DFT results

Compound; Symmetry; System; Theory; Remark; Result
S (sulfur); Pm-3m, cubic; +1% [111] uniaxial strain; TPSS; -; "density of states within about 0.2 eV of the Fermi level 0.474 states/eV per atom; mean Fermi velocity 14.80 10⁵ m/s"
Lu6AuCd; Pm-3, cubic; at 2 GPa; r²SCAN; -; density of states within about 0.2 eV of the Fermi level 0.918 states/eV per atom
CaGa2; P63/mmc; -; r²SCAN; -; density of states within about 0.2 eV of the Fermi level 0.090 states/eV per atom
RuRh3Co2; C2/m, monoclinic; -; PBE; -; "density of states within about 0.2 eV of the Fermi level 1.431 states/eV per atom; spin polarisation near the Fermi level 0.37 %; largest spin moment on one atom 1.265 μB"
Ti; Im-3m; -; SCAN; -; "density of states within about 0.2 eV of the Fermi level 2.091 states/eV per atom; mean Fermi velocity 3.208 10⁵ m/s"
GeSiSb2Cl2; Pmm2, orthorhombic; fixed GeSiAs2Cl2 cell; PBE+D3(BJ); doubtful; density of states within about 0.2 eV of the Fermi level 0.467 states/eV per atom
CuGaF4; Cmmm, orthorhombic; -; PBE; doubtful; density of states within about 0.2 eV of the Fermi level 0.210 states/eV per atom
SiSn; I-4m2, tetragonal; -; WC; -; "density of states within about 0.2 eV of the Fermi level 0.408 states/eV per atom; mean Fermi velocity 12.52 10⁵ m/s"